{"formula": "Mo", "sg": "Im-3m", "case": "(110) surface, 17.6 Å film", "xc": "GGA-PBE", "remark": "doubtful: it includes the strain energy of another functional's geometry", "surface energy [J/m2]": 2.89, "experiment": "Mo (Im-3m): mean surface energy = 1.96 J/m² (solid-vapor, at the melting point)"}
{"formula": "orthorhombic tantalum pentoxide", "sg": "Cmmm", "case": "(0 1 0) surface, 19.7 Å slab", "xc": "GGA-PBE", "surface energy [J/m2]": 0.60}
{"formula": "trigonal Cs₂PtC₂", "sg": "P3̄m1", "case": "(112̄0) surface, 8.6 Å slab", "xc": "GGA-PBE", "surface energy [J/m2]": 0.28}
{"formula": "trigonal SnGe₄C", "sg": "P3m1", "case": "(112̄0) surface, 5.8 Å slab", "xc": "GGA-PBEsol", "surface energy [J/m2]": 0.28}
{"formula": "rhombohedral NiFe", "sg": "R3̄m", "case": "(101̄0) surface, 5.1 Å slab", "xc": "EAM (force field)", "surface energy [J/m2]": 1.83}
{"formula": "NaCl-type hafnium carbide", "case": "(0 0 1) surface, 6.9 Å slab", "xc": "GGA-PBE", "remark": "doubtful: it includes the strain energy of another functional's geometry", "surface energy [J/m2]": 1.78, "experiment": "HfC (phase not stated): mean surface energy = 1.825 J/m² (1773 K, multiphase equilibrium)"}
{"formula": "tetragonal RhCuAl₄", "sg": "I422", "case": "(1 0 0) surface, 12.0 Å slab", "xc": "PET-OMAD-S (machine-learned potential)", "surface energy [J/m2]": 1.67}
{"formula": "monoclinic ordered Hf₀.₅Ti₀.₅O₂", "sg": "C2/m", "case": "(1 0 0) surface, 10.1 Å slab", "xc": "GGA-PBEsol", "surface energy [J/m2]": 1.05}
{"formula": "orthorhombic LiAg₃Pd₂H₄", "sg": "Amm2", "case": "(0 1 0) surface, 6.9 Å slab", "xc": "SevenNet-l3i5 (machine-learned potential)", "surface energy [J/m2]": 0.57}
{"formula": "orthorhombic W₂MoGe₂Si₄", "sg": "Imm2", "case": "(0 1 0) surface, 9.8 Å slab", "xc": "r2SCAN meta-GGA", "remark": "doubtful: it includes the strain energy of another functional's geometry", "surface energy [J/m2]": 2.38}
{"formula": "orthorhombic ordered W₀.₅Mo₀.₅", "sg": "Cmmm", "case": "(0 1 0) surface, 4.4 Å slab", "xc": "EAM (force field)", "surface energy [J/m2]": 2.36}
{"formula": "rhombohedral dibarium nitride", "sg": "R3̄m", "case": "(112̄0) surface, 8.1 Å slab", "xc": "GGA-PBE", "surface energy [J/m2]": 0.17}
{"formula": "orthorhombic Mg₂LaNi", "sg": "Cmcm", "case": "(0 0 1) surface, 12.4 Å slab", "xc": "DFT-LDA", "remark": "doubtful: it includes the strain energy of another functional's geometry", "surface energy [J/m2]": 1.06}
{"formula": "Nb2AsP", "sg": "Imm2", "case": "(010) surface, 3.4 Å film", "xc": "GGA-PBEsol", "remark": "doubtful: it includes the strain energy of another functional's geometry", "surface energy [J/m2]": 2.09}
{"formula": "Ag", "sg": "Fm-3m", "case": "(001) surface, 12.4 Å film", "xc": "EAM (force field)", "surface energy [J/m2]": 0.70, "experiment": "Ag (Fm-3m): mean surface energy = 1.14 J/m²"}
{"formula": "tetragonal In₂AlP₃", "sg": "I4̄m2", "case": "(1 0 0) surface, 4.1 Å slab", "xc": "PW91", "remark": "doubtful: it includes the strain energy of another functional's geometry", "surface energy [J/m2]": 0.59}